First-principles data

Calculations on Sr2CaMg5 (I4/mmm) with r²SCAN yield a hyperbolic window width of 0.00 eV and an average imaginary part of the interband relative permittivity (800–2500 nm) of 28.

With r²SCAN, we obtain for tetragonal ZnIn2 (I4/mcm) a hyperbolic window width of 0.00 eV and an average imaginary part of the interband relative permittivity (800–2500 nm) of 82.

Calculations on orthorhombic TiW (Pmmn) with r²SCAN yield a hyperbolic window width of 0.00 eV and an average imaginary part of the interband relative permittivity (800–2500 nm) of 45.

Calculations on orthorhombic Hf2SeS2 (Immm) with r²SCAN yield a hyperbolic window width of 0.57 eV and an average imaginary part of the interband relative permittivity (800–2500 nm) of 7.1.